{"compound": "Ni2LaCaS6", "space_group": "Fm-3m", "method": "DFT (PBEsol)", "heat of formation [eV per atom]": -0.92}
{"compound": "Bi2MnP2I2", "space_group": "R-3m", "system": "(0001) biaxial strain, ε = -1.5%", "method": "rev-vdW-DF2", "net magnetization [μ_B/atom]": 0.70}
{"compound": "Pd3Cu", "space_group": "Cmmm", "system": "-0.8% biaxial strain in the (001) plane", "method": "DFT (PBE)", "remark": "doubtful", "strain energy Es [meV/atom]": 1.658}
{"compound": "Mn6PbCSn3", "space_group": "P63/mmc", "method": "DFT (PBE)", "net magnetization [μ_B/atom]": 1.10}
{"compound": "Ge2Sc2Te5", "space_group": "R3m", "method": "rev-vdW-DF2", "average DOS within approximately ±0.2 eV of the Fermi level [states/eV per atom]": 0.211}
{"compound": "Cd2HgSSe2", "space_group": "I-4m2", "method": "revPBE+D3(BJ)", "bulk modulus B [GPa]": 54}
{"compound": "SnHfS2Se2", "space_group": "P3m1", "method": "HSE06@PBE", "calculated direct band gap [eV]": 2.039}
{"compound": "BiCuOCl2", "space_group": "Cmcm", "method": "MACE-MPA-0+D3(BJ) (machine-learned potential)", "mean atomic volume [Å^3/atom]": 18.4}